ordered In₀.₅Ga₀.₅Sb (space group Pmc2₁) by GGA-PBEsol => bulk modulus 46 GPa
RhPt₄ (space group R-3m) by HSE06 hybrid DFT (remark: doubtful: it includes the strain energy of another functional's geometry) => formation energy 0.00 eV per atom
RuRhCr₂P₄ (space group Pm) by GGA-PBEsol (remark: not the ground state) => Poisson's ratio (Hill average) 0.265, longitudinal speed of sound in a polycrystal 6.827 km/s, transverse speed of sound in a polycrystal 3.859 km/s, elastic Debye temperature 549.5 K
Sc₅ZrSb₆ (space group C2/m), neutral Vac(Sc) (site 2 of 3), pure-element reservoirs, 48-atom supercell by r2SCAN meta-GGA => formation energy 2.99 eV
HfCrRuAl (space group F-43m) by HSE06 hybrid DFT => largest spin moment on one atom 3.411 μB
V4W5 (space group I4/mmm) by GGA-PBEsol => volume 14.4 Å³ per atom
HfSc₂PdCu₂Zn₃ (space group Amm2) by GGA-PBEsol => volume 15.9 Å³ per atom
Ti₂Sn (space group Cmcm), (001)-oriented surface, thickness t = 4.4 Å by GGA-PBEsol => work function 4.22 eV
hexagonal zirconium(II) oxide, Cu(Zr) (6-fold site), sublattice concentration 1/18 by GGA-PBEsol => density of states within about 0.4 eV of the Fermi level 0.234 states/eV per atom
BaNiRuGe₂ (space group I-4m2), (100)-oriented surface, thickness t = 8.1 Å by GGA-PBEsol => surface energy 1.14 J/m²
Ag₈Cu (space group P-1), (001)-oriented surface, thickness t = 6.1 Å by EAM (force field) => surface energy 1.06 J/m²
Ga₂Al₂Te₃Se₃ (space group P1) by GGA-PBEsol => volume 27.4 Å³ per atom